Simulation summary

crystal, system, functional, remark, result
interstitial O2 in amorphous In-Zn-O (In:Zn = 1:2), "at a site beside a void where it rests at charge 0 as a triplet O2 molecule, with O bonded to no metal, and O bonded to Zn at 2.34 Å, Zn at 2.44 Å", DD-PBE0, "a learned potential made the glass; not checked against measurements, and a related check on crystals missed; one site in one model; includes a lasting rearrangement of the glass", transition level below conduction band (0/-2) 0.76 eV; transition level below conduction band (0/-1) 0.98 eV
single F-for-O substitution in an amorphous InGaZnO4 model obtained by cooling at 3 K ps⁻¹, "at an O site with original In–O bond lengths of 2.06, 2.09 and 2.10 Å", DD-PBE0, a learned potential made the glass; not checked against measurements; one site in one model, transition level below conduction band (+1/-1) 0.08 eV
interstitial O in amorphous In-Ga-O with an In/Ga atomic ratio of 1/1, "at a site where it rests at charge 0 as a peroxide ion, with O bonded to Ga at 1.93 Å, and O bonded to Ga at 1.87 Å, Ga at 1.91 Å", HSE06 (relaxed in HSE06), "a learned potential made the glass; not checked against measurements, and a related check on crystals missed; the RPA puts such levels lower in energy; one site in one model", transition level below conduction band (0/-2) 1.02 eV
fluorine substituting for oxygen in amorphous indium gallium zinc oxide (In:Ga:Zn = 2:3:1), "where the host O atom was bonded to Ga at 1.88 and 2.02 Å, to Zn at 2.12 Å and to In at 2.22 Å", HSE06 (relaxed in HSE06), a learned potential made the glass; not checked against measurements; one site in one model, transition level below conduction band (+1/-1) -0.75 eV